DFT results

## magnesium antimonate (#136)
DFT-PBEsol results
bulk modulus B$_{0}$: 173 GPa